DFT results

formula	theory	remark	log10 of the forward rate constant in s⁻¹ at 200 °C	log10 of the forward rate constant in s⁻¹ at 300 °C	log10 of the forward rate constant in s⁻¹ at 400 °C	log10(k_rev/s⁻¹) at 300 °C, per site at unit coverages
transfer of CH2 from adsorbed Ru(CH2) to the Ru(0001) surface, leaving a Ru adatom	harmonic transition-state theory on optB88-vdW//rev-vdW-DF2	the same calculation in rev-vdW-DF2 missed its lab check on barriers	10.7	11.1	11.3	9.5